Calculations on RuRhAl2 [P2/m] (P2/m order) with SevenNet-l3i5 (machine-learned potential) yield an incompressibility of 203 GPa. With GGA-PBEsol, we obtain for tetragonal Al$_2$InP$_3$ [I$\bar{4}$m2, no. 119] (on the lattice of InAl2As3) an incompressibility of 47 GPa. Calculations on orthorhombic Hf$_4$CP$_3$ [Pmmm, no. 47] with MACE-MPA-0 (machine-learned potential) yield an incompressibility of 150 GPa. Calculations on orthorhombic SnZrSr$_2$O$_6$ [Pmm2, no. 25] with rigid-ion Morse (force field) (remark: doubtful) yield an incompressibility of 168 GPa. With WC, we obtain for pyrite-type CdSe$_2$ an incompressibility of 61 GPa. Calculations on rhombohedral AlScO$_3$ [R3m, no. 160] with SevenNet-0 (machine-learned potential) yield an incompressibility of 189 GPa. When AlScO3 (GdFeO3-type perovskite, Pnma) is measured, the bulk modulus is 218 GPa (isothermal, from high-pressure compression). Calculations on alpha-Ca with PET-OMat-S (machine-learned potential) yield an incompressibility of 17 GPa. As measured, it has a bulk modulus of 17.2 GPa (fcc, 298 K, annealed). Calculations on IrPt3Al4 [Pm] with PET-OMat-S (machine-learned potential) yield an incompressibility of 138 GPa.